Computed values

formula, method, valence band offset (Rb2Se relative to Li2Se) [eV], conduction band offset (Rb2Se relative to Li2Se) [eV]
Fm-3m Rb2Se(111) on Fm-3m Li2Se(111), r²SCAN+rVV10 with HSE06 band edges, 0.427, -0.618